{"formula": "ZnInGaO4", "sg": "R3m", "case": "interstitial Cr", "xc": "r2SCAN with HSE06 band edges", "remark": "a lower state may be missing; an unsure finite-size correction; the guest may have taken a host atom's site", "zero-phonon line for electron capture in charge state +4 [eV]": 1.86, "Franck–Condon relaxation energy on electron trapping by the +4 charge state [eV]": 1.08, "spectral width of the emission at T = 300 K (e⁻ capture, initial q = +4) [eV]": 0.61}
{"formula": "silicon carbodiimide nitride (Si2CN4)", "sg": "Aea2, #41", "case": "Ga dopant on a Si site", "xc": "r2SCAN with HSE06 band edges + a polaron self-interaction correction", "remark": "this method missed its lab check on levels", "zero-phonon line for electron capture in charge state 0 [eV]": 4.40, "Franck–Condon relaxation energy on electron trapping by the 0 charge state [eV]": 0.73, "⟨ħω⟩ (e⁻ capture, initial q = 0) [meV]": 83, "lower limit on the Huang–Rhys factor for electron capture by a center of charge 0": 8.7, "classical nonradiative multiphonon (NMP) barrier for electron capture in charge state 0 [eV]": 4.63, "spectral width of the emission at T = 300 K (e⁻ capture, initial q = 0) [eV]": 0.60}
{"formula": "zinc oxide (ZnO)", "case": "interstitial Co", "xc": "DD-RSH-CAM", "remark": "a lower state may be missing; this method missed its lab check on levels", "zero-phonon line for electron capture in charge state +3 [eV]": 3.36, "Franck–Condon relaxation energy on electron trapping by the +3 charge state [eV]": 1.20, "⟨ħω⟩ (e⁻ capture, initial q = +3) [meV]": 71, "classical nonradiative multiphonon (NMP) barrier for electron capture in charge state +3 [eV]": 0.97, "peak photon energy emitted if electron capture by the +3 charge state is radiative [eV]": 2.15, "spectral width of the emission at T = 300 K (e⁻ capture, initial q = +3) [eV]": 0.73}
{"formula": "α-aluminum oxide", "sg": "R-3c, #167", "case": "interstitial Ni", "xc": "DD-RSH-CAM", "remark": "a lower state may be missing; this method missed its lab check on levels", "E_ZPL (hole capture, initial charge +1) [eV]": 6.75, "Franck–Condon shift for hole capture at charge +1 [eV]": 1.53, "mean phonon energy ħω for hole capture at q = +1 [meV]": 87, "Huang–Rhys factor (lower bound) for hole capture in the +1 charge state": 17.6, "classical barrier for nonradiative hole capture in charge state +1 [eV]": 4.44, "PL peak position for radiative hole capture by the +1 charge state [eV]": 5.22}
{"formula": "cubic scandia", "sg": "Ia-3, #206", "case": "Ti dopant on a Sc site, 8a site, CN = 6 (O), d_avg = 2.12 Å", "xc": "r2SCAN with HSE06 band edges", "remark": "this method missed its lab check on levels", "E_ZPL (hole capture, initial charge 0) [eV]": 3.95, "Franck–Condon shift for hole capture at charge 0 [eV]": 0.91, "mean phonon energy ħω for hole capture at q = 0 [meV]": 72, "Huang–Rhys factor (lower bound) for hole capture in the 0 charge state": 12.7, "classical barrier for nonradiative hole capture in charge state 0 [eV]": 2.51, "300 K emission peak width (FWHM) for capture of a VBM hole by the 0 charge state [eV]": 0.64}
{"formula": "diamond cubic Si", "sg": "Fd-3m", "case": "interstitial Ru", "xc": "r2SCAN with HSE06 band edges", "remark": "a lower state may be missing", "zero-phonon line for electron capture in charge state +1 [eV]": 0.87, "Franck–Condon relaxation energy on electron trapping by the +1 charge state [eV]": 0.05, "spectral width of the emission at T = 300 K (e⁻ capture, initial q = +1) [eV]": 0.12}
{"formula": "3R-MoS2", "sg": "R3m", "case": "F on S's site, on the 3a site with 3 Mo neighbours at a mean 2.40 Å", "xc": "DD-RSH-CAM", "remark": "this method missed its lab check on levels", "zero-phonon line for electron capture in charge state +1 [eV]": 0.90, "Franck–Condon relaxation energy on electron trapping by the +1 charge state [eV]": 0.29, "⟨ħω⟩ (e⁻ capture, initial q = +1) [meV]": 16, "lower limit on the Huang–Rhys factor for electron capture by a center of charge +1": 18.4, "classical nonradiative multiphonon (NMP) barrier for electron capture in charge state +1 [eV]": 0.31, "peak photon energy emitted if electron capture by the +1 charge state is radiative [eV]": 0.61}
{"formula": "zinc-blende cadmium sulphide", "sg": "F-43m, #216", "case": "Ti dopant on a Cd site", "xc": "r2SCAN with HSE06 band edges", "remark": "this method missed its lab check on levels", "E_ZPL (hole capture, initial charge +1) [eV]": 1.17, "Franck–Condon shift for hole capture at charge +1 [eV]": 0.47, "mean phonon energy ħω for hole capture at q = +1 [meV]": 36, "Huang–Rhys factor (lower bound) for hole capture in the +1 charge state": 13.1, "classical barrier for nonradiative hole capture in charge state +1 [eV]": 0.27, "300 K emission peak width (FWHM) for capture of a VBM hole by the +1 charge state [eV]": 0.39}